compound	case	functional	remark	result
gas-phase reaction YCp2(NCO) → YCp2 + NCO	-	ωB97M(2)//PBE0-D3(BJ)	not checked against measurements	bond dissociation enthalpy at 298 K 530.4 kJ/mol
gas-phase reaction MgHCl → MgCl + H	-	PBE0-D3(BJ)	not checked against measurements	bond dissociation enthalpy at 298 K 271.8 kJ/mol; entropy of reaction at 298 K and 1 bar 109 J/(mol K)
gas-phase reaction Al(thd)3 → Al(thd)2 + thd	thd: 2,2,6,6-tetramethyl-3,5-heptanedionato	ωB97M(2)//PBE0-D3(BJ)	not checked against measurements; the program warned about an electronic state	bond dissociation enthalpy at 298 K 499.1 kJ/mol
gas-phase reaction BCl2(NHEt) → BCl2 + NHEt	-	ωB97M-V//PBE0-D3(BJ)	not checked against measurements	bond dissociation enthalpy at 298 K 553.1 kJ/mol; ΔG$_{rxn}$ at 298 K and 1 bar 499 kJ/mol; ΔG$_{rxn}$ at 500 K and 1 bar 462 kJ/mol; ΔG$_{rxn}$ at 700 K and 1 bar 424 kJ/mol
the gas-phase reaction MoF5 → MoF4 + F	-	CCSD(T)//PBE0-D3(BJ)	-	bond dissociation enthalpy at 298 K 384.4 kJ/mol
gas-phase reaction RhCp(C2Me2)(CO) → RhCp(C2Me2) + CO	C2Me2: 2-butyne	r2SCAN-D4//PBE0-D3(BJ)	not checked against measurements	bond dissociation enthalpy at 298 K 149.0 kJ/mol
gas-phase reaction ZnMe(OEt) → Zn(OEt) + Me	-	CCSD(T)//PBE0-D3(BJ)	the same calculation in ωB97M-V missed its lab check	bond dissociation enthalpy at 298 K 325.5 kJ/mol
gas-phase reaction PtCpMe3 → PtMe3 + Cp	-	PBE0-D3(BJ)	not checked against measurements	bond dissociation enthalpy at 298 K 296.9 kJ/mol; entropy of reaction at 298 K and 1 bar 215 J/(mol K)
gas-phase reaction PH2(NH2) → PH2 + NH2	-	CCSD(T)//PBE0-D3(BJ)	not checked against measurements	bond dissociation enthalpy at 298 K 311.6 kJ/mol
gas-phase reaction BF(OH)2 → B(OH)2 + F	-	r2SCAN-D4//PBE0-D3(BJ)	not checked against measurements	bond dissociation enthalpy at 298 K 684.5 kJ/mol
gas-phase reaction Ti(NMe2)3(StBu) → Ti(NMe2)3 + StBu	-	r2SCAN-D4//PBE0-D3(BJ)	not checked against measurements	bond dissociation enthalpy at 298 K 340.9 kJ/mol
the gas-phase reaction InF3 → InF2 + F	-	ωB97M(2)//PBE0-D3(BJ)	not checked against measurements	bond dissociation enthalpy at 298 K 424.4 kJ/mol